First-principles data

Compound; Space group; Case; Method; Remark; γ_surf [J/m^2]; expt.
galena (lead sulfide); Fm-3m; (110) facet, 4.2 Å thick film; WC; doubtful: it includes the strain energy of another functional's geometry; 0.34; -
copper indium diselenide(11-20); R3m; 4.1 Å thick film; PBE; -; 0.22; -
iron(111); Fm-3m; 7.9 Å thick film; LDA; doubtful; 3.60; Fe (Im-3m): mean surface energy 2 J/m²
InBNSb; R3m; (11-20) surface, 7.2 Å film; r2SCAN; -; 0.55; -